- ScSi2TaO8 in I-4m2, Sb substituting for Si (site 2 of 2), 1 in 6: r²SCAN unit cell dimension a 6.523 angstrom, unit-cell parameter c 6.109 angstrom, average bond length at the dopant site (4 nearest neighbors) 1.922 angstrom, lattice volume change on a per-atom basis 4.155 %
- B2 nickel monoaluminide, (110) surface plane, 12.1 Å film: PBEsol surface energy γ 1.8 J/m^2
- CaMoO4 in I41/a, (001) surface, 13.8 Å film: r²SCAN EA 4.0 eV
- Ba1 Ge2 O6 Pb1 in No. 123, aluminum dopant on a germanium site (AlGe), 12.5% Al: PBEsol unit cell dimension a 5.475 angstrom, unit-cell parameter c 3.883 angstrom, average bond length at the dopant site (6 nearest neighbors) 1.967 angstrom, lattice volume change on a per-atom basis -0.416 %